Computed values

crystal  space group  case  functional  theoretical occupied-unoccupied gap [eV]
rhombohedral Sb2Te3  R-3m  under +3% of biaxial strain in the (0001) plane  LDA  0.084
In2Ga4P3As3  P3m1  -  LDA  0.000
K2PdBr4 (potassium tetrabromopalladate(II))  #123  -  HSE03  2.350
ordered Sn0.5Ge0.5S0.5Te0.5  #160  P_S, P doping level: 25%  r²SCAN  0.000
Ag2BiO3  Pc  -  HSE06  1.401
ordered Hf1.5Ti0.5SiC3  #157  Al_Si, 1 in every 6 substituted  PBE  0.000
MgAl2S2Se2  R-3m  Au substituting for Mg, under -2.4% of biaxial strain in the (0001) plane (on the ordered crystal's own axes), 1 in 4  HSE06  0.000
In2AlSb3  P3m1  neutral Al interstitial, 24-atom cell  PBEsol  0.000